Calculated properties

ZnSnF6 in Pm, (100)-plane biaxial strain: +2%
functional: PBE+D3(BJ)
energy relative to the unstrained cell: 2.777 meV/atom
mean in-plane stress, positive in tension: 1.589 GPa

ZnHgBr4, sheet
functional: DFT (PBEsol)
lowest optical phonon at the zone centre (negative if imaginary): 38.96 cm⁻¹

Pt in Im-3m
functional: r2SCAN meta-GGA
density of states within about 0.2 eV of the Fermi level: 0.922 states/eV per atom
energy relative to the fcc structure: 90.19 meV/atom

BaSb2 in Cmmm
functional: DFT (PBEsol)
density of states within about 0.2 eV of the Fermi level: 0.499 states/eV per atom
mean Fermi velocity: 5.170 10⁵ m/s
energy relative to the P21/m structure: 112.0 meV/atom